DFT results

inverse perovskite Ba3GeO [Pnma, orthorhombic] by r²SCAN+rVV10 -> rms atomic displacement of barium per Cartesian direction at 298 K 0.126 Å, rms atomic displacement of germanium per Cartesian direction at 298 K 0.127 Å, rms atomic displacement of oxygen per Cartesian direction at 298 K 0.114 Å
BaMn(BO3)2 [R-3] by r²SCAN+U -> rms atomic displacement of barium per Cartesian direction at 298 K 0.089 Å, rms atomic displacement of manganese per Cartesian direction at 298 K 0.064 Å, rms atomic displacement of boron per Cartesian direction at 298 K 0.073 Å, rms atomic displacement of oxygen per Cartesian direction at 298 K 0.089 Å
C15 ZrFe2 [Fd-3m, cubic] by DFT-r2SCAN -> rms atomic displacement of zirconium per Cartesian direction at 298 K 0.068 Å, rms atomic displacement of iron per Cartesian direction at 298 K 0.065 Å
cubic Ba4CaCu3O9 [Pm-3n, cubic] by DFT-r2SCAN -> rms atomic displacement of barium per Cartesian direction at 298 K 0.082 Å, rms atomic displacement of calcium per Cartesian direction at 298 K 0.068 Å, rms atomic displacement of copper per Cartesian direction at 298 K 0.073 Å, rms atomic displacement of oxygen per Cartesian direction at 298 K 0.105 Å